First-principles data

Task: estimate the r2SCAN+rVV10 result for KAgHgBr4 (P21/m).
Answer: calculated direct band gap with SOC 2.01 eV

Q: What does r2SCAN+rVV10 give for TlCaLaCl6 (#163)?
A: The calculated direct band gap with SOC is 4.15 eV.

Task: estimate the r2SCAN+rVV10 result for Rb2Na2ZrTe4 (#21).
Answer: calculated direct band gap with SOC 1.90 eV

Q: What does DFT (r2SCAN) give for InGeSbO6 (P42nm)?
A: The calculated direct band gap with SOC is 1.53 eV.

Task: estimate the r2SCAN+rVV10 result for RbKPbS2 (#12).
Answer: calculated direct band gap with SOC 1.47 eV

Task: estimate the r2SCAN+rVV10 result for YHgTe2 (#2).
Answer: calculated direct band gap with SOC 1.35 eV

Task: estimate the r2SCAN+rVV10 result for CsBiMgSe3 (#11).
Answer: calculated direct band gap with SOC 1.57 eV

Q: What does r2SCAN+rVV10 give for LuTeCl (#59)?
A: The calculated direct band gap with SOC is 1.60 eV.

Q: What does r2SCAN+rVV10 give for BaPt4Sb6 (#15)?
A: The calculated direct band gap with SOC is 0.27 eV.

Q: What does r2SCAN+rVV10 give for Rb3NbPoSe3 (#160)?
A: The calculated direct band gap with SOC is 1.56 eV.

Task: estimate the DFT (r2SCAN) result for Al2Te2O7 (C2/c).
Answer: calculated direct band gap with SOC 3.41 eV

Q: What does r2SCAN+rVV10 give for CsPb2GaCl8 (#2)?
A: The calculated direct band gap with SOC is 3.57 eV.